Simulation summary

crystal, symmetry, case, method, remark, ΔH_f [eV per atom]
MoCo2Pt, P4/mmm, -, r²SCAN, -, 0.0
MnPt10, C2/m, -, WC, doubtful: it includes the strain energy of another functional's geometry, -0.1
ordered Nb0.5Ta0.5SSe, C2/m, -, rev-vdW-DF2, -, -1.0
Co3Sn2Sb, P4/mmm, -, PBEsol, -, 0.1
Pb2ZnWO6, I4/m, -, PBEsol, -, -1.7
CsAg2OCl, P4/mmm, -, LDA, -, -0.8
KGaSiS4, C2, -, HSE06, -, -0.9
PtAg3, Pm-3m, -, WC, doubtful: it includes the strain energy of another functional's geometry, 0.0
Y2PdMn3Ga4, P-4m2, -, r²SCAN, -, -0.5
NbNi4Al, F-43m, -, LDA, -, -0.3
WMoO6, P3m1, P3m1 order with 67% unlike pairs, PBEsol, -, -2.1
ScPd2Sb, Fm-3m, -, MACE-MPA-0 (machine-learned potential), -, -0.8
Rb2NbO3F, I4mm, -, HSE06, -, -2.7
MgPd5Sn, P4/mmm, -, rVV10, -, -0.4
RbK2Cu3P2, R-3m, -, HSE06, -, -0.4
CdHg2Te3, P-3m1, -, MACE-MPA-0 (machine-learned potential), -, -0.1